Computed values

HSE06 gives C on Si's site with added H near the interface of SiO2 on 4H-SiC(11-20) (6.8 Å into the 4H-SiC from interface 1) (remark: one site in one model; not checked against measurements) a H trapping energy relative to the H interstitial 6.8 Å into 4H-SiC (positive = bound), EF = EV of 4H-SiC of 1.42 eV, an E_bind(H) w.r.t. H_i 6.8 Å into 4H-SiC, positive if bound, EF = E_midgap of 4H-SiC of 1.52 eV and a binding energy of H (positive for bound) referenced to the H interstitial 6.8 Å deep in 4H-SiC, EF at the conduction-band minimum of 4H-SiC of 1.00 eV.